formula, space group, system, theory, remark, emission bandwidth at 0 K for hole capture by a center of charge +1 [eV]
monoclinic HfO2, P21/c, "Zr on Hf's site next to a vacancy of O, on the O site with 3 Hf neighbours at a mean 2.08 Å, net spin 0 μB at charge +2 and 1 μB at charge +1", r2SCAN, the host also self-traps holes; such values missed their lab check, 0.50